Calculated properties

r²SCAN predicts that hexagonal intermetallic Ca5Mg (P-62m) has a maximum local moment m_max of 0.17 Bohr magnetons, a saturation magnetization of 0.01 T, an abs(P(EF)) of 57 % and a min(E_non-FM) − EFM of 61 meV per magnetic atom.
r²SCAN+rVV10 predicts that Cd4MnTe5 (I-4) (remark: the magnetic order is undecided) has a maximum local moment m_max of 4.38 Bohr magnetons, a saturation magnetization of 0.00 T and a min(E_non-FM) − EFM of -5 meV per magnetic atom.
r²SCAN predicts that Magnéli phase Ti9O17 (remark: the magnetic order is undecided) has a maximum local moment m_max of 0.29 Bohr magnetons, a saturation magnetization of 0.04 T, an abs(P(EF)) of 83 % and a min(E_non-FM) − EFM of -2 meV per magnetic atom.
r²SCAN gives HfZr27Te26 (Amm2) a maximum local moment m_max of 0.26 Bohr magnetons, a saturation magnetization of 0.00 T and an abs(P(EF)) of 0.00 %.
r²SCAN gives tetragonal intermetallic Co8Pd (I4/mmm) a maximum local moment m_max of 2.00 Bohr magnetons, a saturation magnetization of 1.75 T, an abs(P(EF)) of 58 % and a min(E_non-FM) − EFM of 222 meV per magnetic atom.
r²SCAN predicts that rhombohedral intermetallic FeCo6Ga3 (R3m) has a maximum local moment m_max of 2.99 Bohr magnetons, a saturation magnetization of 1.12 T, an abs(P(EF)) of 46 % and a min(E_non-FM) − EFM of 27 meV per magnetic atom.
r²SCAN gives UAl2Ge (P4/mmm) a maximum local moment m_max of 2.15 Bohr magnetons, a saturation magnetization of 0.00 T, an abs(P(EF)) of 0.00 % and a min(E_non-FM) − EFM of -75 meV per magnetic atom.
r²SCAN gives cubic intermetallic Ti2NbSn (Fm-3m) (remark: the magnetic order is undecided) a maximum local moment m_max of 0.45 Bohr magnetons, a saturation magnetization of 0.00 T, an abs(P(EF)) of 0.00 % and a min(E_non-FM) − EFM of -1 meV per magnetic atom.
r²SCAN predicts that tetragonal Mn31TcN32 (manganese technetium nitride) (I4/mmm) has a maximum local moment m_max of 3.44 Bohr magnetons, a saturation magnetization of 0.03 T, an abs(P(EF)) of 3 % and a min(E_non-FM) − EFM of -115.5 meV per magnetic atom.
r²SCAN+U gives tetragonal WNiSrBaO6 (P4/nmm) a maximum local moment m_max of 1.71 Bohr magnetons, a saturation magnetization of 0.00 T and a min(E_non-FM) − EFM of -9 meV per magnetic atom.
HSE predicts that MoO(SO4) (P4/n) (remark: the magnetic order is undecided) has a maximum local moment m_max of 1.06 Bohr magnetons, a saturation magnetization of 0.00 T and a min(E_non-FM) − EFM of -3 meV per magnetic atom.
r²SCAN gives rhombohedral intermetallic V6Fe7 (R-3m) a maximum local moment m_max of 2.28 Bohr magnetons, a saturation magnetization of 0.57 T, an abs(P(EF)) of 24 % and a min(E_non-FM) − EFM of -13 meV per magnetic atom.
B3LYP gives Cu8Al7VO16 (R-3m) a maximum local moment m_max of 1.54 Bohr magnetons, a saturation magnetization of 0.00 T and a min(E_non-FM) − EFM of -2 meV per magnetic atom.
r²SCAN gives monoclinic MnRuAs2 (manganese ruthenium arsenide) (P21/m) a maximum local moment m_max of 3.63 Bohr magnetons, a saturation magnetization of 0.00 T, an abs(P(EF)) of 0.00 % and a min(E_non-FM) − EFM of -100 meV per magnetic atom.
r²SCAN gives alpha-Fe2O3 (R-3c) a maximum local moment m_max of 3.70 Bohr magnetons, a saturation magnetization of 0.00 T and a min(E_non-FM) − EFM of -397 meV per magnetic atom. Measurements on it find an ordered moment of 5 μB (α, corundum, for Fe, approximate, neutron diffraction) and a saturation magnetisation of 0.00276 T (hematite, weak net moment of antiferromagnet).
r²SCAN predicts that hexagonal YbRe3O12 (ytterbium rhenium oxide) (P63/m) (remark: the magnetic order is undecided) has a maximum local moment m_max of 0.96 Bohr magnetons, a saturation magnetization of 0.04 T and a min(E_non-FM) − EFM of 0.0 meV per magnetic atom.